DFT results

Calculations on Sc2CO (R-3m) (under biaxial strain of +1.6% in the (0001) plane) with DFT (r2SCAN) yield an energy relative to the unstrained cell of 7.371 meV/atom and a mean in-plane stress, positive in tension of 6.255 GPa.
With DFT (PBEsol), we obtain for HfNbN2 (P4/mmm) (+2% uniaxial strain along [100], other dimensions held) (remark: doubtful) an energy relative to the unstrained cell of 6.062 meV/atom.
Calculations on Ru3PtRh2 (P3m1) (-3% biaxial strain in the (0001) plane) with PET-OMat-S (machine-learned potential) yield an energy relative to the unstrained cell of 44.65 meV/atom and a mean in-plane stress, positive in tension of -18.20 GPa.
Calculations on W2Mo2S5Se3 (P3m1) (under biaxial strain of +3.6% in the (0001) plane) with rVV10 yield an energy relative to the unstrained cell of 34.65 meV/atom and a mean in-plane stress, positive in tension of 7.461 GPa.